Computed values

alpha-zinc phosphate (space group C2/c) | DFT (r2SCAN) | field gradient Vzz (P) 1.96 ×10²¹ V/m² | field gradient's asymmetry (P) 0.83